We ran DFT-r2SCAN on an O atom (neighbours Ga at 1.84 Å (which has 4 O), In at 2.18 Å (6 O), In at 2.20 Å (5 O); 2.19 Å from the defect) at an O vacancy (charge +2; the missing O was bonded to 2 In and 1 Ga; nearest metals In at 2.0 Å, In at 2.1 Å, Ga at 2.4 Å, In at 2.9 Å and Ga at 3.4 Å) in a-In-Ga-O (cation ratio In:Ga = 2:1) (remark: not checked against measurements; a learned potential made the glass; includes a lasting rearrangement of the glass; without the cell's charged background, about 0.2 eV higher per unit of positive charge; with the core hole its sign may differ) and found that its initial-state O 1s binding-energy shift (relative to its element's mean in the defect-free film) is 0.27 eV and its initial-state O 1s binding-energy shift (relative to the same atom without the defect) is 0.39 eV. We ran RPBE//rev-vdW-DF2 on CH2CH2OH adsorbed on Ru(0001) precovered with 1.9 chd per nm² (1.59 nm² cell, chd: 1,3-cyclohexadiene) (remark: the same calculation in rev-vdW-DF2 missed its lab check on clean surfaces; the clean surface's cell may differ in width) and found that its change in adsorption energy from the clean surface (positive if weaker) is 0.45 eV. When O-vacancy defect near the interface between GeO₂ and Ge(110) (a-GeO₂, 5.2 Å from interface 1, 2-Ge-bonded site, E_F at Ge VBM, chemical potential from the O₂ molecule) is calculated with HISS (remark: one site in one model; a charge may be bound only by the small cell; not checked against measurements), the formation energy (charge -2) is 5.91 eV. We ran DFT-HSE06 on an aluminum-for-silicon substitution neighboring a carbon interstitial in 4H-silicon carbide (lowest-energy structure taken separately for each charge) (remark: not checked against measurements) and found that its change in formation energy at a hydrostatic volume change of -1.5% (charge 0) is 306 meV, its change in formation energy at a hydrostatic volume change of +1.5% (charge 0) is -299 meV, its change in formation energy at -2% biaxial strain in the (001) plane (charge 0) is 872 meV, its change in formation energy at +2% biaxial strain in the (001) plane (charge 0) is -874 meV, its change in formation energy at -1% strain under uniaxial stress along [100] in the most favourable orientation (charge 0) is 105 meV and its change in formation energy at +1% strain under uniaxial stress along [100] in the most favourable orientation (charge 0) is -297 meV. When the reaction SiH3Cl* → SiH3* + Cl* on Si-terminated tetragonal WSi2(112) precovered with 16.9 F per nm² (1.24 nm² cell) is calculated with RPBE//rev-vdW-DF2 (remark: the surface itself rearranges; the layer has a lower arrangement that the search missed; the layer rearranges into a higher form than its reference, and a lower one may exist; may include a further rebuilding of the surface; the reactant is unbound in this method, so this means little), the activation barrier from the adsorbed reactant is 5.21 eV. When substitutional germanium neighboring a carbon interstitial in diamond (carbon) (charge +1, spin 1/2, about C1 symmetry, nucleus: C with 4 C at 1.47 to 1.58 Å, 2.24 Å from the atom with the most spin, mean of 2 alike) is calculated with DFT-HSE06, the isotropic ¹³C hyperfine coupling a is 26.4 MHz, the axial ¹³C hyperfine coupling b (A∥ = a + 2b) is 3.22 MHz, the net spin on the atom (in its Voronoi cell) is 0.022 electrons, the net s spin on the atom (in its PAW sphere) is 0.004 electrons and the net p spin on the atom (in its PAW sphere) is 0.013 electrons. We ran DFT-r2SCAN on an In atom (bonded to 5 O at 2.07 to 2.39 Å) in a-In-Zn-O (cation ratio In:Zn = 2:1) (pristine, quenched model 5) (remark: such values missed their lab check, which had only other elements; a learned potential made the glass) and found that its quadrupole coupling C_Q of ¹¹⁵In is 144 MHz and its field-gradient asymmetry η is 0.31. We ran DFT-PBEsol on the band of the rock of NH2 bonded to Si (mixed with the Si-N stretch of NH2 bonded to Si; the higher in wavenumber of 2 such; 4 modes per cell) at the reacting site after the step N-MoF5* + NH3 → N-MoF4(NH2)* + HF (earlier: MoF6 binds at N-H and loses F as HF; one surface proton had also moved) on β-phase Si₃N₄ (0001) surface with areal densities of 6.0 NH₂/nm² and 6.0 NH/nm² (1.5 nm² surface cell) (remark: not checked against measurements; the product may have lower forms; less sure, as it couples to atoms that were held; rough, from few k-points) and found that its infrared intensity (per cell, summed over both in-plane directions) is 480 km/mol. We ran DFT-r2SCAN on polar orthorhombic (Pca21) ZrO₂ with Sr on 6.25% of the cation sites and W on 6.25% of the cation sites (stress-free boundary conditions, one quasirandom Zr₂₈Sr₂W₂O₆₄ simulation cell, whole-cell polarization switching that swaps polar and spacer layers) (remark: the same calculation in r2SCAN+rVV10 missed its lab check; real films switch at far lower fields) and found that its intrinsic coercive field from the path's steepest slope (forward) is 4.5 MV/cm and its intrinsic coercive field from the path's steepest slope (backward) is 6.6 MV/cm. When a magnesium-for-indium substitution neighboring a nitrogen-for-oxygen substitution in cubic indium oxide (charge +1, C1 symmetry, local vibrational mode: the 2nd highest of 2, in a phonon gap) is calculated with RPBE at r2SCAN's lattice (remark: its lab check passed, but had no case like this; may lie within the host's longitudinal optical band), the harmonic wavenumber is 265 cm-1. We ran r2SCAN on r2SCAN+rVV10 geometries on a Pt atom (bonded to 5 C, and to Si of the surface) of intact adsorbed Pt(MeCp)Me3 on p(2×2) asymmetric-dimer reconstruction of clean Si(100) (areal coverage of 0.85 per square nanometer) (remark: partly dissociated, with a bond stretched by over 18%; at best metastable, as a reacted form is lower) and found that its Bader charge of Pt (ground state) is -0.08 e, its Bader charge of Pt (with the core hole, counting its charge) is 0.02 e and its adsorbate's gain of Bader electrons with the core hole (which overstates the charge transfer) is 0.31. When HCOOH adsorbed on F-precovered Rh(111) with 9.9 F atoms per nm² (supercell area of 1.01 nm²) is calculated with optB88-vdW//rev-vdW-DF2 (remark: the same calculation in rev-vdW-DF2 missed its lab check on clean surfaces), the adsorption energy (negative if bound) is -1.51 eV. When a fluorine-for-oxygen substitution neighboring an yttrium-for-hafnium substitution in monoclinic hafnium oxide (space group P2₁/c) (q = 0, 3-fold coordinated O site, host O–Hf bond lengths 2.04–2.14 Å) is calculated with DFT-r2SCAN, the Bader charge of O (one atom 5.0 Å from the defect's centre) is -1.34 e. When the reaction Fe* + F* + HCl(g) → FeCl* + HF(g) at a top Fe atom (originally bonded to 5 F) on fivefold site of FeF₃(01-12) (1.33 nm² supercell) is calculated with rev-vdW-DF2//r2SCAN+rVV10 (remark: not checked against measurements; a state may be metastable), the reaction energy of the ligand's uptake is -0.04 eV. We ran rev-vdW-DF2//r2SCAN+rVV10 on the ligand transfer F* + Al(C2H5)3 → C2H5* + AlF(C2H5)2, which hands C2H5 to a top Al atom (originally bonded to 3 O and 3 F) on fluorinated α-Al₂O₃(0001) with 15.3 F/nm² (1.37 nm² supercell) (remark: not checked against measurements; a surface atom is also pulled from its site) and found that its reaction energy (from the separated reactants to the adsorbed products, before desorption) is 0.12 eV. We ran r2SCAN+rVV10//rev-vdW-DF2 on the reaction Ni(CH2CHCH2)(Cp)* → Ni(CH2CHCH2)* + (Cp)* on Ni-terminated δ-Ni2Si(100) (axes b < a < c) precovered with 7.6 H per nm² (supercell area of 1.05 nm²) (remark: the same calculation in rev-vdW-DF2 missed its lab check on clean surfaces' barriers; the layer rearranges into a higher form than its reference, and a lower one may exist) and found that its energy of the transition state relative to the gas-phase reactant is -2.13 eV. When the reaction AlH(CH3)2* → Al(CH3)2* + H* on Al-terminated θ-CuAl2(001) precovered with 2.2 dmap per nm² (1.83 nm² cell, dmap: 1-dimethylamino-2-propoxide) is calculated with harmonic transition-state theory on optB88-vdW//rev-vdW-DF2 (remark: the same calculation in rev-vdW-DF2 missed its lab check on clean surfaces' barriers; the layer rearranges into a higher form than its reference, and a lower one may exist; the surface itself rearranges), the log10 of the forward rate constant in s⁻¹ (200 °C) is 7.7, the log10 of the forward rate constant in s⁻¹ (300 °C) is 8.7 and the log10 of the forward rate constant in s⁻¹ (400 °C) is 9.4. We ran DFT-r2SCAN on antimony diffusion by exchange with a vacancy in tetragonal N2 Ta1 Ti1 (space group I4₁/amd) (ordered alloy, substitutional on the N site, paired with a N vacancy) (remark: this method missed its lab check; diffusion in real samples may be far faster) and found that its activation energy of diffusion with equilibrium vacancies (against N2) is 4.21 eV. We ran DFT-r2SCAN on hafnium in place of an copper atom in amorphous Cu₅₀Ta₅₀ (averaged over the different sites) (remark: a learned potential made the glass) and found that its Bader charge of Hf is 1.09 e, its Bader volume of Hf is 14.6 Å³, its magnetic moment of Hf is 0 μB and its distance from Hf to its nearest atom is 2.53 Å. We ran r2SCAN+rVV10 on a single In atom adsorbed on the distorted bare (100) surface of cubic TaN (unreacted with the surface) (remark: this method missed its lab check; the slab's magnetism may be an artefact; a soft, vacancy-free slab, unlike the real crystal) and found that its binding energy against the free atom (positive if bound) is 2.46 eV. We ran DFT-r2SCAN on Ho-doped monoclinic HfO₂ (P21/c) with Ho on 18.8% of cation sites and charge-compensating vacancies on 4.69% of O sites (unstressed, disorder represented by a single Hf₂₆Ho₆O₆₁ quasirandom cell) (remark: not checked against measurements) and found that its shortest edge of the pseudocubic cell is 5.188 Å, its middle edge of the pseudocubic cell is 5.209 Å and its longest edge of the pseudocubic cell is 5.334 Å. When a nitrogen-for-oxygen substitution neighboring a zirconium-for-silicon substitution in α-quartz silica (space group P3₂21) (charge +2, spin 1/2, about C1 symmetry, nucleus: Si with 3 O at 1.58 to 1.69 Å and 1 N at 1.79 Å, 1.79 Å from the atom with the most spin) is calculated with DFT-HSE06 (remark: the isotropic part lacks core polarization), the principal ²⁹Si hyperfine value (smallest in size) is 11.5 MHz, the principal ²⁹Si hyperfine value (middle in size) is 15.8 MHz and the principal ²⁹Si hyperfine value (largest in size) is 16.9 MHz. When oxygen vacancy (V_O) in amorphous indium silicon oxide with In:Si = 14:1 (mean value over the sites) is calculated with HISS (remark: a learned potential made the glass; not checked against measurements; leaves out sites that trap nothing, so probably too deep for the whole film; some of its traps are shallow in r2SCAN, and may ionise in a larger cell), the transition level below conduction band (+2/0) is -0.43 eV, the transition level below conduction band (+2/0, after any downhill hop at each charge) is -0.47 eV and the transition level below conduction band (+2/0, with both charges kept at one site) is -0.11 eV. When a silicon-for-hafnium substitution neighboring a tungsten-for-hafnium substitution in HZO (space group Pc) (polar orthorhombic phase, Hf and Zr in alternate (001) planes, charge 0, spin 1, about C1 symmetry, nucleus: O with 1 W at 2.08 Å, 2 Zr at 2.15 to 2.23 Å and 1 Hf at 2.24 Å, 2.08 Å from the atom with the most spin) is calculated with PBEsol on HSE06 geometries (remark: the sign means little, as η is near 1), the quadrupole coupling eQVzz/h of ¹⁷O is 1.41 MHz.